Computed values

Calculations on oxygen at the nitrogen position (O_N) in Co2CaSi2N (I4/mmm) (1 out of 5) with LDA yield a density of states within about 0.4 eV of the Fermi level of 0.474 states/eV per atom.
Calculations on V substituting for Cr in CrCuAl2 (P4/mmm) (1 in 8) with PBEsol yield a density of states within about 0.4 eV of the Fermi level of 0.556 states/eV per atom, a spin polarisation near the Fermi level of 8.96 %, a net spin moment of the cell of 8.086 μB and a largest spin moment on one atom of 1.500 μB.